a single Cu adatom on Ta(110) with Si in a quarter of its top layer | transition-state theory on PBEsol with r2SCAN+rVV10's prefactor (remark: not checked against measurements; the added element's arrangement is assumed) | single-path hopping rate in the most favorable direction at 25 °C: 8.9 s⁻¹ | single-path hopping rate in the most favorable direction at 100 °C: 2000 s⁻¹ | single-path hopping rate in the most favorable direction at 250 °C: 910000 s⁻¹ | single-path hopping rate in the most favorable direction at 400 °C: 2.8e+07 s⁻¹
single S atom adsorbed on Mo(110) | transition-state theory on PBEsol with r2SCAN+rVV10's prefactor (remark: the same calculation in r2SCAN+rVV10 missed its lab check on barriers) | single-path hopping rate in the most favorable direction at 25 °C: 4.8 s⁻¹ | single-path hopping rate in the most favorable direction at 100 °C: 1000 s⁻¹ | single-path hopping rate in the most favorable direction at 250 °C: 480000 s⁻¹ | single-path hopping rate in the most favorable direction at 400 °C: 1.4e+07 s⁻¹
a single W adatom on two layers of pseudomorphic Mo on W(110) | transition-state theory on PBEsol with r2SCAN+rVV10's prefactor (remark: not checked against measurements; the added element's arrangement is assumed) | single-path hopping rate in the most favorable direction at 25 °C: 0.35 s⁻¹ | single-path hopping rate in the most favorable direction at 100 °C: 120 s⁻¹ | single-path hopping rate in the most favorable direction at 250 °C: 98000 s⁻¹ | single-path hopping rate in the most favorable direction at 400 °C: 4e+06 s⁻¹
single Cu adatom on Cu(100) with 1/4 ML of adsorbed I | transition-state theory on PBEsol with r2SCAN+rVV10's prefactor (remark: not checked against measurements; the added element's arrangement is assumed) | single-path hopping rate in the most favorable direction at 25 °C: 11000 s⁻¹ | single-path hopping rate in the most favorable direction at 100 °C: 570000 s⁻¹ | single-path hopping rate in the most favorable direction at 250 °C: 4.9e+07 s⁻¹ | single-path hopping rate in the most favorable direction at 400 °C: 5.8e+08 s⁻¹
isolated Cu adatom on a pseudomorphic Pt monolayer on Ru(0001) | transition-state theory on RPBE with r2SCAN+rVV10's prefactor (remark: not checked against measurements; the added element's arrangement is assumed; only a scale, as the barrier is under 3 kT) | single-path hopping rate in the most favorable direction at 250 °C: 1.7e+11 s⁻¹ | single-path hopping rate in the most favorable direction at 400 °C: 3e+11 s⁻¹
individual Ru adatom on Co(0001) at +1.5% (tensile) in-plane biaxial strain | transition-state theory on RPBE (remark: not checked against measurements; only a scale, as the barrier is under 3 kT) | single-path hopping rate in the most favorable direction at 250 °C: 1.4e+11 s⁻¹ | single-path hopping rate in the most favorable direction at 400 °C: 2.6e+11 s⁻¹
isolated Ru adatom on a pseudomorphic Pt monolayer on Ir(111) | transition-state theory on RPBE with r2SCAN+rVV10's prefactor (remark: not checked against measurements; the added element's arrangement is assumed; only a scale, as the barrier is under 3 kT) | single-path hopping rate in the most favorable direction at 400 °C: 1.3e+11 s⁻¹